orthorhombic MoN (Pnma), F bound to the Mo vacancy, F surrounded by 2 Mo and 3 N, with matrix N pushed off the regular sites | r²SCAN | closest F-Mo contact: 2.07 Å | closest F-N contact: 2.18 Å | distance from F to the nearest ideal Mo lattice site (vacant): 0.94 Å | shortest F–V_N distance: 1.5 Å